Simulation summary

According to r2SCAN, MoNb₂Ti₃ (space group P3m1) has a formation energy of 0.0 eV per atom.

At the r2SCAN level, Pd₅MgSe (space group P4/mmm) shows a formation energy of -0.4 eV per atom.

At the r2SCAN+rVV10 level, CsTe₂ (space group C2) shows a formation energy of -0.7 eV per atom.

At the r2SCAN+rVV10 level, GaMg₂N (space group P6₃/mmc) shows a formation energy of -0.5 eV per atom.

At the r2SCAN level, Pb₂BO₃Br (space group P321) shows a formation energy of -1.8 eV per atom.

According to PBEsol, Ga₃Pd₅Mg₂ (space group R3̄m) has a formation energy of -0.7 eV per atom.

At the r2SCAN level, Nb₂LaCsO₇ (space group Pmc2₁) shows a formation energy of -3.1 eV per atom.

In experiments on Sr3UO6 (P21), the formation enthalpy is -3263.5 kJ/mol (single crystal, 298.15 K, solution calorimetry). At the r2SCAN level, Sr3UO6 (space group P21/c) shows a formation energy of -3.3 eV per atom.

According to r2SCAN, TaCuLi₂O₄ (space group P2₁/c) has a formation energy of -2.3 eV per atom.

According to r2SCAN+rVV10, CaBeF4 (space group I41/amd) has a formation energy of -3.9 eV per atom.

At the r2SCAN level, PbCa₃H₄ (space group P4/mmm) shows a formation energy of -0.7 eV per atom.

According to r2SCAN+rVV10, ordered ZnSnSb₀.₅P₁.₅ (space group Pmm2) has a formation energy of -0.2 eV per atom.

At the r2SCAN+rVV10 level, Tl2TeO3 (space group P21/c) shows a formation energy of -1.0 eV per atom.

At the r2SCAN level, Ho₄Ba₃O₉ (space group R32) shows a formation energy of -3.5 eV per atom.

At the HSE06 level, thallium(III) arsenate (space group I4̄) shows a formation energy of -1.0 eV per atom.

According to r2SCAN+rVV10, half-Heusler BiRhZr has a formation energy of -0.8 eV per atom.